Q: What does HISS+SOC give for the (100) surface of Cd5S4Se in I-4 (13.9 Å film)?
A: The computed band gap is 2.14 eV.

Q: What does HSE06 hybrid DFT give for Ag2TeS2Se in Cmc21, no. 36?
A: The computed smallest direct gap is 2.379 eV.